{"formula": "MgZnSe2", "sg": "R3m", "case": "(11-20) surface, 12.2 Å film", "xc": "DFT-LDA", "remark": "doubtful: it includes the strain energy of another functional's geometry", "specific surface energy [J/m2]": 0.5}
{"formula": "WMoC(11-20) surface", "sg": "P3m1", "case": "7.6 Å film", "xc": "PET-MAD-S 1.6 (machine-learned potential)", "specific surface energy [J/m2]": 3.4}
{"formula": "ZrGeTe4(110) surface", "sg": "Cmc2_1", "case": "7.7 Å film", "xc": "r²SCAN", "remark": "doubtful: it includes the strain energy of another functional's geometry", "specific surface energy [J/m2]": 0.6}
{"formula": "PtSn4", "sg": "Ccce", "case": "(001) surface, 13.1 Å film", "xc": "PET-OMat-S (machine-learned potential)", "specific surface energy [J/m2]": 0.5}